DFT results

DFT (r2SCAN) predicts that the (105) surface of Sr5Rh14B10 [Fmmm] has a work function of 3.2 eV.